Simulation summary

## ScZr2Ge6 (space group P6/mmm)
PBEsol results
lowest optical phonon at the zone centre (negative if imaginary): -93.91 cm⁻¹

## ZnSe (space group P3m1)
r2SCAN results
lowest optical phonon at the zone centre (negative if imaginary): 26.08 cm⁻¹
mean lattice thermal conductivity at 300 K: 13.70 W/(m K)
lattice thermal conductivity across the c axis at 300 K: 14.34 W/(m K)
lattice thermal conductivity along the c axis at 300 K: 12.40 W/(m K)
mean lattice thermal conductivity at 300 K with a single isotope of each element: 14.35 W/(m K)
measured: ZnSe (F-43m): thermal conductivity = 0.19 W/(cm K) (300 K, lattice part), thermal conductivity = 18 W/(m K) (polycrystal, CVD); ZnSe (sphalerite, F-43m): thermal conductivity = 19 W/(m K)

## LuCoC2 (space group Amm2), +1.5% [001]/[010] shear strain
r2SCAN results
lowest optical phonon at the zone centre (negative if imaginary): 172.0 cm⁻¹

## CrB-type NiB, +4.5% [100]/[010] shear strain
r2SCAN results
lowest optical phonon at the zone centre (negative if imaginary): 205.4 cm⁻¹